Simulation summary

| Formula | Symmetry | Theory | Theoretical bandgap energy [eV] |
|---|---|---|---|
| SnHfS4 | C2/m, no. 12 | LDA | 0.00 |